Simulation summary

Within harmonic transition-state theory on r2SCAN+rVV10//rev-vdW-DF2, RuCl2(CO)3(a) → RuCl(CO)3(a) + Cl(a) on the Ru(0001) facet (remark: the same calculation in rev-vdW-DF2 missed its lab check on barriers; a ligand is bound by another atom than usual; it probably has a faster way to split; further bonds break past the saddle) is found to have a log10 of the backward rate constant in s⁻¹ (300 °C, per site at unit coverages) of 4.5. the reaction HCOOH* → CHOH* + O* on Mo(321) precovered with 10.8 F per nm² (1.11 nm² cell) was studied in harmonic transition-state theory on RPBE//rev-vdW-DF2, where its log10 of the backward rate constant in s⁻¹ (300 °C, per site at unit coverages) equals 6.1. Within harmonic transition-state theory on optB88-vdW//rev-vdW-DF2, the reaction Ir(Cp)* → Ir(cyclo[CCHCHCHCH])* + H* on Ir(111) (remark: the same calculation in rev-vdW-DF2 missed its lab check on barriers; an adsorbate's ring lies on the surface, and has nearly left its metal) is found to have a log10 of the backward rate constant in s⁻¹ (300 °C, per site at unit coverages) of 6.8. the reaction Rh(Cp)* → Rh(cyclo[CCHCHCHCH])* + H* on Rh(100) was studied in harmonic transition-state theory on optB88-vdW//rev-vdW-DF2 (remark: the same calculation in rev-vdW-DF2 missed its lab check on barriers; an adsorbate's ring lies on the surface, and has nearly left its metal), where its log10 of the backward rate constant in s⁻¹ (300 °C, per site at unit coverages) equals 4.5. Within harmonic transition-state theory on rev-vdW-DF2, the conversion of adsorbed Al(CH3)3F and adsorbed RuF4 into adsorbed Al(CH3)2F and adsorbed Ru(CH3)F4 on Al/Ru-terminated RuAl(110) (remark: this method missed its lab check on barriers; the path may not begin at the reactant's pose; further bonds break past the saddle) is found to have a log10 of the backward rate constant in s⁻¹ (300 °C, per site at unit coverages) of -0.8. Within harmonic transition-state theory on r2SCAN+rVV10//rev-vdW-DF2, SiH3Cl* dissociating to SiH2Cl* + H* on Ni/Si-terminated NiSi(111) at 1.9 Me-amd/nm² (1.54 nm² cell, Me-amd: N,N'-dimethylacetamidinate) (remark: the same calculation in rev-vdW-DF2 missed its lab check on clean surfaces' barriers; the layer rearranges into a higher form than its reference, and a lower one may exist; the search may have missed a lower arrangement of the layer; the barrier may be too low, as DFT didn't follow the whole path; getting through the layer probably has a higher barrier) is found to have a log10 of the backward rate constant in s⁻¹ (300 °C, per site at unit coverages) of 2.1 and a log10 of the reaction probability per collision from the gas (300 °C, if the layer doesn't block it) of -0.3.